1. MoWBC$_2$ (Imm2), 1 + 1 superlattice: optPBE-vdW average DOS within approximately ±0.4 eV of the Fermi level 0.480 states/eV per atom
2. Al$_4$Se$_3$STe$_2$ (Cm): HSE06 hybrid DFT average bond length from Al to its 4 closest atoms 2.442 Å
3. NbNi (P4/mmm): r2SCAN meta-GGA mean atomic volume 14 Å³ per atom
4. Cu$_3$Ag$_3$Sn$_2$ (Pmm2), 1 + 1 superlattice: AM05 (remark: doubtful: it includes the strain energy of another functional's geometry) ΔH$_f$ 0.0 eV per atom
5. NbMo$_2$ (P$\bar{3}$m1): HSE06 hybrid DFT mean atomic volume 16 Å³ per atom
6. HfZrNi$_2$Si$_2$Ge$_2$ (Pm), 2 + 2 superlattice: MACE-MPA-0 (machine-learned potential) ΔH$_f$ -0.6 eV per atom
7. monoclinic Zr2TeSeS2 (Pm, monoclinic), SL with (m, n) = (1, 1): r2SCAN+D3(BJ) density ρ 4.851 g/cm^3, avg. NN distance r$_{NN}$ 2.634 Å, lattice parameter a 6.317 Å, length of lattice vector b 3.776 Å, c 6.513 Å, β (conventional cell) 93.17 deg
8. InGaSSe2, sheet: r2SCAN-L (remark: doubtful) EA 4.0 eV